Computed values

When hexagonal Sc3Si5 (P-62m) (spin-orbit: if heavy) is calculated with phonons alone in r2SCAN, at 300 K, the intrinsic (phonon-limited) resistivity ρ at 300 K is 41.63 micro-ohm cm and the conduction-electron mean free path at 300 K calculated with r2SCAN plus any correction for spin-orbit interaction is 5.6 nm. When Ti5C4O (I4/m) (spin-orbit: if heavy) is calculated with phonons alone in r2SCAN, at 300 K, the intrinsic (phonon-limited) resistivity ρ at 300 K is 16.18 micro-ohm cm and the conduction-electron mean free path at 300 K calculated with r2SCAN plus any correction for spin-orbit interaction is 8.4 nm. We ran phonons alone in PBEsol, with the spins held in order, at 300 K on ScHfMn2Co4 (P4/mmm) and found that its intrinsic (phonon-limited) resistivity ρ at 300 K is 12.89 micro-ohm cm and its phonon-limited electron mean free path at 300 K is 26.7 nm. When cubic CaPtSi (P213) (spin-orbit: if heavy) is calculated with the Boltzmann equation for a metal (on r2SCAN's electron-phonon coupling, with PBEsol's spin-orbit correction), the intrinsic (phonon-limited) resistivity ρ at 300 K is 29.63 micro-ohm cm, the lowest principal value of ρe-ph at 300 K from r2SCAN with any correction for spin-orbit interaction is 29.63 micro-ohm cm, the ratio of worst-direction to best-direction resistivity in r2SCAN, after any SOC correction is 1.00, the electron MFP at 300 K is 13.2 nm, the electron Drude lifetime τD at T = 300 K from r2SCAN, with spin–orbit correction if any is 22.1 fs and the r2SCAN resistivity of a square wire of width 8 nm at 300 K, including any spin-orbit correction is 59.4 micro-ohm cm.